Calculated properties

compound & case & method & remark & shortest Fe-N distance (centre to ligand) [Å] & longest Fe-N distance (centre to ligand) [Å] & intrinsic atomic orbital charge on the central Fe [e] & Bader charge on the central Fe [e] \\
\hline
gaseous Fe(nacnac)3 & nacnac: N,N'-dimethyl-2,4-pentanediiminato & PBE0-D3(BJ) & a ground state's spin is unsure & 1.954 & 2.047 & 1.19 & 1.47 \\